m-zirconium oxide, substitutional cadmium on the zirconium site (CdZr), spin-polarized, total moment 2 μB at charge state +2 and 1 μB at charge state +1
functional: HISS + one-dimensional multiphonon theory with HSE06 coupling
remark: the same atoms are lower as another defect; the carrier changes its orbital on the way; the host also self-traps holes; from an extrapolated curve; such values missed their lab check badly, and real capture can be far faster
hole-capture cross section of the +1 charge state at room temperature, direct multiphonon process: 1.3e-17 cm²

wurtzite AlN (space group P63mc), Ge on Al's site next to a vacancy of N, net spin 0 μB at charge +2 and 1 μB at charge +1
functional: HISS + one-dimensional multiphonon theory with HSE06 coupling
remark: from an extrapolated curve; other routes probably dominate; such values missed their lab check badly, and real capture can be far faster
direct NMP electron capture cross section, 300 K, charge state +2: 6.4e-22 cm²

ZnO (zinc monoxide), vacancy–copper complex (VO–CuZn), spin-polarized, total moment 1 μB at charge state +2 and 0 μB at charge state +1
functional: DD-r²SCAN + one-dimensional multiphonon theory with HSE06 coupling
remark: from an extrapolated curve; such values missed their lab check badly, and real capture can be far faster
hole-capture cross section of the +1 charge state at room temperature, direct multiphonon process: 1.3e-23 cm²

beta-trisilicon tetranitride, phosphorus–germanium complex (PSi–GeSi), spin-polarized, total moment 1 μB at charge state -2 and 0 μB at charge state -3
functional: HSE06 + one-dimensional multiphonon theory
remark: it has rearranged away from the named sites; one charge is never the lowest (negative U); the pair isn't bound at some charges; the repulsion is overstated; such values missed their lab check badly, and real capture can be far faster
direct NMP electron capture cross section, 300 K, charge state -2: 1e-20 cm²
direct NMP electron capture cross section, 150 K, charge state -2: 3.6e-22 cm²
direct NMP electron capture cross section, 450 K, charge state -2: 4.6e-20 cm²
direct multiphonon rate coefficient for electron capture at room temperature into the defect with initial charge q = -2: 1.4e-13 cm³/s
thermal activation energy of σn near 300 K, electron capture at q = -2: 0.11 eV